## orthorhombic zinc bismuth phosphide (ZnBiP) (space group I2_12_12_1)
r²SCAN results
lowest optical phonon at the zone centre (negative if imaginary): 52.83 cm⁻¹

## L12 Pt3Sn (space group Pm-3m), ε_biax = +0.5% in the (111) plane
MACE-MPA-0 (machine-learned potential) results
lowest optical phonon at the zone centre (negative if imaginary): 78.84 cm⁻¹

## InGa2Al3Sb6 (space group P3m1), at 2 GPa
r²SCAN results
lowest optical phonon at the zone centre (negative if imaginary): 28.60 cm⁻¹

## YAgS2 (space group P212121), on the lattice of YAgSe2
PET-OMat-S (machine-learned potential) results
remark: doubtful
lowest optical phonon at the zone centre (negative if imaginary): 17.12 cm⁻¹

## tetragonal lithium tantalum nitride (LiTaN2) (space group I-42d)
GGA-PBEsol results
lowest optical phonon at the zone centre (negative if imaginary): 175.0 cm⁻¹
mean electronic relative permittivity: 6.250
long-wavelength refractive index (mean over directions): 2.500
birefringence (extraordinary less ordinary index): 0.278

## trigonal cadmium mercury zinc sulfide (Cd3Hg2Zn3S8) (space group P3m1), at p = 3 GPa
GGA-PBEsol results
lowest optical phonon at the zone centre (negative if imaginary): 14.78 cm⁻¹

## trigonal tin scandium selenide (SnSc4Se7) (space group P-3m1)
DFT-LDA results
lowest optical phonon at the zone centre (negative if imaginary): 16.06 cm⁻¹

## orthorhombic Ga1 In1 S2 Se1 (space group Cmc2_1), under uniaxial strain of -1.5% in the [010] direction
rVV10 results
lowest optical phonon at the zone centre (negative if imaginary): 37.97 cm⁻¹

## rhombohedral S1 Se3 Sn4 (space group R-3m), -3.6% axial strain along [1-100] at fixed cross-section
PET-OMAD-S (machine-learned potential) results
lowest optical phonon at the zone centre (negative if imaginary): 46.07 cm⁻¹

## In2HfN2 (space group R-3m)
DFT-LDA results
lowest optical phonon at the zone centre (negative if imaginary): 30.26 cm⁻¹

## trigonal Br1 H3 Sr2 (space group P-3m1), lattice fixed to that of Ba2H3Br
r²SCAN results
lowest optical phonon at the zone centre (negative if imaginary): 45.31 cm⁻¹
mean electronic relative permittivity: 3.575
long-wavelength refractive index (mean over directions): 1.891

## orthorhombic intermetallic La2PdIrIn4 (space group Amm2)
PET-OMAD-S (machine-learned potential) results
lowest optical phonon at the zone centre (negative if imaginary): 55.13 cm⁻¹